Simulation summary

* fluorinated (0001)-oriented alpha-phase Al2O3, fluorine areal density 15.3×10¹⁴ cm⁻², reaction AlI2* + F* + SiI4(g) → AlI3* + SiFI3(g) at a top Al atom (originally bonded to 3 O and 3 F), 1.37 nm² cell: r²SCAN+rVV10 (remark: not checked against measurements) reaction energy of the ligand's uptake 0.42 eV